DFT results

Calculations on NbSiC2 (11-20) (R3m) (4.8 Å slab) with GGA-PBE yield an E_surf of 1.74 J/m².
With EAM (force field), we obtain for CoPtNi (11-20) (P3m1) (5.3 Å slab) an E_surf of 2.47 J/m².
Calculations on ordered In0.6Ga0.4P0.8As0.2 (11-20) (R3m) (8.2 Å slab) with GGA-PBE yield an E_surf of 0.55 J/m².
Calculations on the (010) surface of TaW2Mo (Cmm2) (9.0 Å film) with PET-OMAD-S (machine-learned potential) yield an E_surf of 3.14 J/m².
Calculations on ordered NbAs0.5P0.5 (0 1 0) (Cm) (8.5 Å slab) with PET-OMat-S (machine-learned potential) yield an E_surf of 2.35 J/m².
Calculations on the (0 1 0) surface plane of SnS (tin(II) sulfide) (Pnma) (4.0 Å slab) with PET-OMAD-S (machine-learned potential) yield an E_surf of 0.32 J/m².
Calculations on the (1 0 0) surface plane of Mn2As (dimanganese arsenide) (P4/nmm) (3.6 Å slab) with GGA-PBEsol yield an E_surf of 1.65 J/m².
With vdW-DF-cx, we obtain for Mg2Be4P3N (0 1 0) (Cm) (3.5 Å slab) (remark: doubtful: it includes the strain energy of another functional's geometry) an E_surf of 1.03 J/m².
When the (001) surface of MgO (Fm-3m) is measured, the surface energy is 1.2 J/m² (rock-salt, (001) face). With r2SCAN meta-GGA, we obtain for the (0 0 1) surface plane of MgO (magnesia) (12.7 Å slab) (remark: doubtful: it includes the strain energy of another functional's geometry) an E_surf of 1.17 J/m².
Calculations on ordered TiSi0.5Ge0.5 (1 0 0) (C2/m) (8.7 Å slab) with PET-OMAD-S (machine-learned potential) yield an E_surf of 1.14 J/m².
Calculations on Sr2OS (11-20) (R-3m) (3.9 Å slab) with GGA-PBEsol yield an E_surf of 0.59 J/m².
Calculations on KNi2Se2 (1 0 0) (I4/mmm) (3.9 Å slab) with GGA-PBEsol yield an E_surf of 0.40 J/m².